First-principles data

rutile stannic oxide, La_Sn, q = -1
functional: DFT-PBEsol
on-site force constant of La along the softest direction: 9.3 eV/Å²
middle eigenvalue of the on-site force-constant matrix of La: 18.5 eV/Å²
La self-force constant along the stiffest principal axis: 22.5 eV/Å²